Calculated properties

orthorhombic Sc3GeS2 (Immm, no. 71); r²SCAN; r2SCAN electron-phonon resistivity at 300 K in the lowest-resistivity direction, including any SOC correction 16.96 uOhm cm
orthorhombic Sc4S3 (Cmmm, no. 65); r²SCAN; r2SCAN electron-phonon resistivity at 300 K in the lowest-resistivity direction, including any SOC correction 38.43 uOhm cm
orthorhombic TiNb3C4 (Cmmm, no. 65); r²SCAN; r2SCAN electron-phonon resistivity at 300 K in the lowest-resistivity direction, including any SOC correction 22.47 uOhm cm
trigonal ZrAl4C4 (P-3m1, no. 164); r²SCAN; r2SCAN electron-phonon resistivity at 300 K in the lowest-resistivity direction, including any SOC correction 65.25 uOhm cm
monoclinic TiMoAs2 (P21/m, no. 11), spin-orbit: if heavy; r²SCAN; r2SCAN electron-phonon resistivity at 300 K in the lowest-resistivity direction, including any SOC correction 57.48 uOhm cm; resistivity anisotropy ρ_max/ρ_min (r2SCAN, with any spin-orbit correction) 2.35; electrical resistivity due to phonon scattering at 77 K in the Ziman approximation, using r2SCAN with any correction for spin-orbit interaction 12.46 uOhm cm; temperature coefficient of the phonon-limited resistivity at 300 K (r2SCAN, with any spin-orbit correction) 0.370 % per K; r2SCAN Drude scattering time τ of electrons at 300 K, including any SOC correction 15.2 fs; r2SCAN plasma frequency 1.94 eV
rhombohedral Zr5C3As2 (R-3m, no. 166); r²SCAN; r2SCAN electron-phonon resistivity at 300 K in the lowest-resistivity direction, including any SOC correction 25.38 uOhm cm
CsCl-type PdIn; r²SCAN; r2SCAN electron-phonon resistivity at 300 K in the lowest-resistivity direction, including any SOC correction 10.34 uOhm cm
ZrNb2C3 (Immm); r²SCAN; r2SCAN electron-phonon resistivity at 300 K in the lowest-resistivity direction, including any SOC correction 22.19 uOhm cm
hexagonal NdCdGa (P63mc, no. 186), spin-orbit: if heavy; r²SCAN; r2SCAN electron-phonon resistivity at 300 K in the lowest-resistivity direction, including any SOC correction 25.52 uOhm cm; resistivity anisotropy ρ_max/ρ_min (r2SCAN, with any spin-orbit correction) 3.43; electrical resistivity due to phonon scattering at 77 K in the Ziman approximation, using r2SCAN with any correction for spin-orbit interaction 6.22 uOhm cm; temperature coefficient of the phonon-limited resistivity at 300 K (r2SCAN, with any spin-orbit correction) 0.350 % per K; r2SCAN Drude scattering time τ of electrons at 300 K, including any SOC correction 47.0 fs; plasma frequency (r2SCAN, with any SOC correction) 1.76 eV
CdIn5O8 (F-43m); r²SCAN; r2SCAN electron-phonon resistivity at 300 K in the lowest-resistivity direction, including any SOC correction 47.47 uOhm cm
rhombohedral La2Pd3Si (R-3m, no. 166), spin-orbit: if heavy; r²SCAN; r2SCAN electron-phonon resistivity at 300 K in the lowest-resistivity direction, including any SOC correction 37.20 uOhm cm; resistivity anisotropy ρ_max/ρ_min (r2SCAN, with any spin-orbit correction) 1.85; electrical resistivity due to phonon scattering at 77 K in the Ziman approximation, using r2SCAN with any correction for spin-orbit interaction 11.08 uOhm cm; temperature coefficient of the phonon-limited resistivity at 300 K (r2SCAN, with any spin-orbit correction) 0.346 % per K; r2SCAN Drude scattering time τ of electrons at 300 K, including any SOC correction 5.8 fs; r2SCAN plasma frequency 3.97 eV
cubic Tm3InO (Pm-3m, no. 221); r²SCAN; r2SCAN electron-phonon resistivity at 300 K in the lowest-resistivity direction, including any SOC correction 31.65 uOhm cm
trigonal Y2ZrN3 (P-3m1, no. 164); r²SCAN; r2SCAN electron-phonon resistivity at 300 K in the lowest-resistivity direction, including any SOC correction 17.89 uOhm cm
D022 NbNi3; r²SCAN; r2SCAN electron-phonon resistivity at 300 K in the lowest-resistivity direction, including any SOC correction 9.46 uOhm cm
hexagonal molybdenum phosphide; r²SCAN; r2SCAN electron-phonon resistivity at 300 K in the lowest-resistivity direction, including any SOC correction 9.09 uOhm cm
Zr3AlN (Cmcm); r²SCAN; r2SCAN electron-phonon resistivity at 300 K in the lowest-resistivity direction, including any SOC correction 15.87 uOhm cm
Zr2InN (P63/mmc); r²SCAN; r2SCAN electron-phonon resistivity at 300 K in the lowest-resistivity direction, including any SOC correction 29.59 uOhm cm
monoclinic Ni2CuB (C2/m, no. 12); r²SCAN; r2SCAN electron-phonon resistivity at 300 K in the lowest-resistivity direction, including any SOC correction 7.39 uOhm cm
hexagonal Y3InN2 (P63/mmc, no. 194); r²SCAN; r2SCAN electron-phonon resistivity at 300 K in the lowest-resistivity direction, including any SOC correction 23.99 uOhm cm
monoclinic ScTi5N4 (C2/m, no. 12); r²SCAN; r2SCAN electron-phonon resistivity at 300 K in the lowest-resistivity direction, including any SOC correction 22.76 uOhm cm
YMg4Pd (Pmma); r²SCAN; r2SCAN electron-phonon resistivity at 300 K in the lowest-resistivity direction, including any SOC correction 17.24 uOhm cm
monoclinic Sc5ZrN4 (C2/m, no. 12); r²SCAN; r2SCAN electron-phonon resistivity at 300 K in the lowest-resistivity direction, including any SOC correction 19.58 uOhm cm
hexagonal Nb2CdC (P63/mmc, no. 194); r²SCAN; r2SCAN electron-phonon resistivity at 300 K in the lowest-resistivity direction, including any SOC correction 42.94 uOhm cm
cubic Zr3Zn3N (Fd-3m, no. 227); r²SCAN; r2SCAN electron-phonon resistivity at 300 K in the lowest-resistivity direction, including any SOC correction 127.89 uOhm cm